{"formula": "Mg2HfAlB8", "sg": "P6/mmm", "xc": "r2SCAN meta-GGA", "formation energy from the elements [eV atom⁻¹]": -0.38}